Simulation summary

Crystal	Case	Functional	Remark	Result
V_OH defect (one H inside an O vacancy) in a-In-Ga-Zn-O with In:Ga:Zn = 2:1:1	site average	r2SCAN + transition-state theory	a learned potential made the glass; not checked against measurements	log10 of the lowest-barrier hop's rate per second (charge +1, H moves among the metals, at 100 °C) -9.5; log10 of the lowest-barrier hop's rate per second (charge +1, H moves among the metals, at 250 °C) -3.0; log10 of the lowest-barrier hop's rate per second (charge +1, H moves among the metals, at 400 °C) 0.6
interstitially incorporated H<sub>2</sub> molecule in amorphous gallium-zinc oxide (Ga:Zn molar ratio of 5:1)	averaged over sites lining the voids	HISS + transition-state theory with r2SCAN prefactors	a learned potential made the glass; not checked against measurements	log10 of the lowest-barrier hop's rate per second (charge 0, from H2 to one H on metal and a hydroxyl, at 100 °C) -0.7; log10 of the lowest-barrier hop's rate per second (charge 0, from H2 to one H on metal and a hydroxyl, at 250 °C) 2.9; log10 of the lowest-barrier hop's rate per second (charge 0, from H2 to one H on metal and a hydroxyl, at 400 °C) 4.9
an O vacancy holding one H in amorphous In-Ga-Zn oxide (In:Ga:Zn = 1:4:1)	mean over sites	r2SCAN + transition-state theory	a learned potential made the glass; not checked against measurements	log10 of the lowest-barrier hop's rate per second (charge +1, from H on metal to a hydroxyl, at 100 °C) -3.0; log10 of the lowest-barrier hop's rate per second (charge +1, from H on metal to a hydroxyl, at 250 °C) 1.5; log10 of the lowest-barrier hop's rate per second (charge +1, from H on metal to a hydroxyl, at 400 °C) 4.1
H_O (one H on an O site) in amorphous InGaZnO<sub>4</sub>	site average	DD-PBE0 + transition-state theory with r2SCAN prefactors	a learned potential made the glass; not checked against measurements; in r2SCAN it would probably ionise first at some sites	log10 of the lowest-barrier hop's rate per second (charge +1, from H on metal to a hydroxyl, at 100 °C) -4.1; log10 of the lowest-barrier hop's rate per second (charge +1, from H on metal to a hydroxyl, at 250 °C) 0.8; log10 of the lowest-barrier hop's rate per second (charge +1, from H on metal to a hydroxyl, at 400 °C) 3.6
an O vacancy holding two H in amorphous In-Ga-Zn oxide (In:Ga:Zn = 1:2:1)	mean over sites	HISS + transition-state theory with r2SCAN prefactors	a learned potential made the glass; not checked against measurements; a larger cell would probably lower r2SCAN's barrier at some sites	log10 of the lowest-barrier hop's rate per second (charge 0, from two H on metals to H2, at 100 °C) -6.1; log10 of the lowest-barrier hop's rate per second (charge 0, from two H on metals to H2, at 250 °C) -0.7; log10 of the lowest-barrier hop's rate per second (charge 0, from two H on metals to H2, at 400 °C) 2.3
H_i in a-In-Ga-Zn-O (In:Ga:Zn = 2:2:1)	site average	r2SCAN + transition-state theory	a learned potential made the glass; not checked against measurements; in r2SCAN it would probably ionise first at some sites	log10 of the lowest-barrier hop's rate per second (charge -1, H moves among the metals, at 100 °C) 4.6; log10 of the lowest-barrier hop's rate per second (charge -1, H moves among the metals, at 250 °C) 7.0; log10 of the lowest-barrier hop's rate per second (charge -1, H moves among the metals, at 400 °C) 8.4
two H at a single O vacancy site in amorphous In Ga Zn oxide with In, Ga and Zn in the atomic ratio 1:3:2	site average	r2SCAN + transition-state theory	a learned potential made the glass; not checked against measurements	log10 of the lowest-barrier hop's rate per second (charge 0, from two H on metals to one H on metal and a hydroxyl, at 100 °C) -3.8; log10 of the lowest-barrier hop's rate per second (charge 0, from two H on metals to one H on metal and a hydroxyl, at 250 °C) 1.1; log10 of the lowest-barrier hop's rate per second (charge 0, from two H on metals to one H on metal and a hydroxyl, at 400 °C) 4.0
two H sitting in one O vacancy of amorphous Ga-Zn oxide having Ga:Zn = 1:1	site average	HSE06 (relaxed in HSE06) + transition-state theory with r2SCAN prefactors	a learned potential made the glass; not checked against measurements	log10 of the lowest-barrier hop's rate per second (charge 0, H moves among the metals, at 100 °C) -0.3; log10 of the lowest-barrier hop's rate per second (charge 0, H moves among the metals, at 250 °C) 3.6; log10 of the lowest-barrier hop's rate per second (charge 0, H moves among the metals, at 400 °C) 5.8
interstitial H in amorphous In-Ga oxide (In:Ga = 1:2)	mean over sites	HSE06 + transition-state theory with r2SCAN prefactors	a learned potential made the glass; not checked against measurements; in r2SCAN it would probably ionise first at some sites	log10 of the lowest-barrier hop's rate per second (charge -1, H moves among the metals, at 100 °C) 0.9; log10 of the lowest-barrier hop's rate per second (charge -1, H moves among the metals, at 250 °C) 4.4; log10 of the lowest-barrier hop's rate per second (charge -1, H moves among the metals, at 400 °C) 6.3
two H sitting in one O vacancy of amorphous Ga-Zn oxide having Ga:Zn = 1:2	site average	DD-PBE0 + transition-state theory with r2SCAN prefactors	a learned potential made the glass; not checked against measurements	log10 of the lowest-barrier hop's rate per second (charge 0, from two H on metals to one H on metal and a hydroxyl, at 100 °C) -7.2; log10 of the lowest-barrier hop's rate per second (charge 0, from two H on metals to one H on metal and a hydroxyl, at 250 °C) -1.5; log10 of the lowest-barrier hop's rate per second (charge 0, from two H on metals to one H on metal and a hydroxyl, at 400 °C) 1.8
H_i in a-In-Ga-Zn-O (In:Ga:Zn = 2:1:3)	site average	HSE06 (relaxed in HSE06) + transition-state theory with r2SCAN prefactors	a learned potential made the glass; not checked against measurements; only 10 of 28 sites gave a value; in r2SCAN it would probably ionise first at some sites; a larger cell would probably lower r2SCAN's barrier at most sites	log10 of the lowest-barrier hop's rate per second (charge -1, from H on metal to a hydroxyl, at 100 °C) 0.4; log10 of the lowest-barrier hop's rate per second (charge -1, from H on metal to a hydroxyl, at 250 °C) 4.1; log10 of the lowest-barrier hop's rate per second (charge -1, from H on metal to a hydroxyl, at 400 °C) 6.1
H_i in a-In-Zn-O (In:Zn = 2:1)	site average	HSE06 + transition-state theory with r2SCAN prefactors	a learned potential made the glass; not checked against measurements	log10 of the lowest-barrier hop's rate per second (charge +1, the proton moves to another O, at 100 °C) 4.5; log10 of the lowest-barrier hop's rate per second (charge +1, the proton moves to another O, at 250 °C) 6.9; log10 of the lowest-barrier hop's rate per second (charge +1, the proton moves to another O, at 400 °C) 8.1
H_i in a-In-Ga-Zn-O (In:Ga:Zn = 3:1:1)	site average	HSE06 (relaxed in HSE06) + transition-state theory with r2SCAN prefactors	a learned potential made the glass; not checked against measurements	log10 of the lowest-barrier hop's rate per second (charge +1, the proton moves to another O, at 100 °C) 5.7; log10 of the lowest-barrier hop's rate per second (charge +1, the proton moves to another O, at 250 °C) 7.8; log10 of the lowest-barrier hop's rate per second (charge +1, the proton moves to another O, at 400 °C) 8.9
V_OH defect (one H inside an O vacancy) in a-In-Ga-Zn-O with In:Ga:Zn = 10:1:1	site average	HISS + transition-state theory with r2SCAN prefactors	a learned potential made the glass; not checked against measurements; in r2SCAN it would probably ionise first at some sites	log10 of the lowest-barrier hop's rate per second (charge +1, from H on metal to a hydroxyl, at 100 °C) -3.6; log10 of the lowest-barrier hop's rate per second (charge +1, from H on metal to a hydroxyl, at 250 °C) 1.2; log10 of the lowest-barrier hop's rate per second (charge +1, from H on metal to a hydroxyl, at 400 °C) 3.9
an O vacancy holding two H in amorphous In-Zn oxide (In:Zn = 1:1)	mean over sites	r2SCAN + transition-state theory	a learned potential made the glass; not checked against measurements	log10 of the lowest-barrier hop's rate per second (charge 0, H moves among the metals, at 100 °C) 4.8; log10 of the lowest-barrier hop's rate per second (charge 0, H moves among the metals, at 250 °C) 7.3; log10 of the lowest-barrier hop's rate per second (charge 0, H moves among the metals, at 400 °C) 8.7
an O vacancy holding one H in amorphous Ga-Zn oxide (Ga:Zn = 2:1)	mean over sites	HSE06 + transition-state theory with r2SCAN prefactors	a learned potential made the glass; not checked against measurements	log10 of the lowest-barrier hop's rate per second (charge +1, H moves among the metals, at 100 °C) -11.7; log10 of the lowest-barrier hop's rate per second (charge +1, H moves among the metals, at 250 °C) -4.5; log10 of the lowest-barrier hop's rate per second (charge +1, H moves among the metals, at 400 °C) -0.5